1. gas-phase oxidative addition Cu(hfac) + N2H4 → Cu(hfac)(NH2)2, hfac: hexafluoroacetylacetonate: r2SCAN-D4//ωB97X-D3(BJ) (remark: the same calculation in ωB97M-V missed its lab check on activation energies; spin-contaminated) activation enthalpy at 298 K (from separated reactants, singlet path) -50.1 kJ/mol
2. reaction RuOF4 + (CH3)2NNH2 → RuO(CH3N(CH3)NH)F3 + HF in the gas phase: PBE0-D3(BJ)//ωB97X-D3(BJ) (remark: the same calculation in ωB97M-V missed its lab check on activation energies) activation enthalpy at 298 K (from separated reactants, singlet path) -91.8 kJ/mol
3. the gas-phase protolysis TiI4 + PH3 → Ti(PH2)I3 + HI: PBE0-D3(BJ)//ωB97X-D3(BJ) (remark: the same calculation in ωB97M-V missed its lab check on activation energies) activation enthalpy at 298 K (from separated reactants, singlet path) 122.8 kJ/mol
4. bimolecular gas-phase exchange TiF4 + In(CH3)3 → Ti(CH3)F3 + In(CH3)2F: CCSD(T)//ωB97X-D3(BJ) (remark: not checked against measurements; the saddle lies below the separated products; a lower saddle may exist; its basis overbinds saddles with such heavy atoms, so the barrier is probably too low) activation enthalpy at 298 K (from separated reactants, singlet path) -15.0 kJ/mol
5. WO2Cl2 + SiHCl3 → WO2(SiCl3)Cl + HCl (silylation, gas phase): CCSD(T)//ωB97X-D3(BJ) (remark: not checked against measurements; its basis overbinds saddles with such heavy atoms, so the barrier is probably too low) activation enthalpy at 298 K (from separated reactants, singlet path) 180.8 kJ/mol
6. CrO2(N(CH3)2)Cl + SiH3Cl channel of the bimolecular gas-phase CrO2Cl2 + SiH3N(CH3)2 reaction: r2SCAN-D4//ωB97X-D3(BJ) (remark: not checked against measurements) activation enthalpy at 298 K (from separated reactants, singlet path) 24.0 kJ/mol
7. bimolecular gas-phase exchange MoBr4 + SiH(CH3)3 → MoHBr3 + SiBr(CH3)3: r2SCAN-D4//ωB97X-D3(BJ) (remark: not checked against measurements) activation enthalpy at 298 K (from separated reactants, triplet path) 68.6 kJ/mol
8. gas-phase reaction of CuI with CH4 giving the oxidative-addition product CuH(CH3)I: r2SCAN-D4//ωB97X-D3(BJ) (remark: the same calculation in ωB97M-V missed its lab check on activation energies) activation enthalpy at 298 K (from separated reactants, triplet path) 276.2 kJ/mol